First-principles data

## iron aluminum germanide (Fe2AlGe) [Pm-3m, #221]
r2SCAN results
intensity reflection coefficient at 450 nm: 43 %
intensity reflection coefficient at 550 nm: 48 %
intensity reflection coefficient at 633 nm: 54 %
intensity reflection coefficient at 650 nm: 53 %

## magnesium iron phosphide (MgFeP) [P4/nmm, #129]
r2SCAN results
intensity reflection coefficient at 450 nm: 45 %
intensity reflection coefficient at 550 nm: 44 %
intensity reflection coefficient at 633 nm: 45 %
intensity reflection coefficient at 650 nm: 45 %

## CuInGa [Pmmm]
r2SCAN results
intensity reflection coefficient at 450 nm: 74 %
intensity reflection coefficient at 550 nm: 75 %
intensity reflection coefficient at 633 nm: 74 %
intensity reflection coefficient at 650 nm: 73 %

## barium aluminum germanide (Ba3Al2Ge4) [C2/m, #12]
r2SCAN results
intensity reflection coefficient at 450 nm: 40 %
intensity reflection coefficient at 550 nm: 43 %
intensity reflection coefficient at 633 nm: 45 %
intensity reflection coefficient at 650 nm: 45 %

## copper manganese sulfide (CuMn2S4) [Fd-3m, #227]
r2SCAN results
intensity reflection coefficient at 450 nm: 40 %
intensity reflection coefficient at 550 nm: 31 %
intensity reflection coefficient at 633 nm: 41 %
intensity reflection coefficient at 650 nm: 42 %

## cerium americium nitride (Ce4AmN5) [I4/mmm, #139]
r2SCAN results
intensity reflection coefficient at 450 nm: 33 %
intensity reflection coefficient at 550 nm: 30 %
intensity reflection coefficient at 633 nm: 25 %
intensity reflection coefficient at 650 nm: 24 %

## intermetallic BaPt2AlSn [P2_1/m, #11]
r2SCAN results
intensity reflection coefficient at 450 nm: 43 %
intensity reflection coefficient at 550 nm: 57 %
intensity reflection coefficient at 633 nm: 60 %
intensity reflection coefficient at 650 nm: 61 %

## gadolinium rhodium boride (GdRh3B2) [P6/mmm, #191]
r2SCAN results
intensity reflection coefficient at 450 nm: 44 %
intensity reflection coefficient at 550 nm: 49 %
intensity reflection coefficient at 633 nm: 56 %
intensity reflection coefficient at 650 nm: 57 %